DFT results

SrCaS2 in R-3m / the study of doping limits (r2SCAN, against HSE06's band edges) / p-type doping limit relative to the valence band maximum: -0.39 eV / n-type Fermi-level limit below EC: -1.25 eV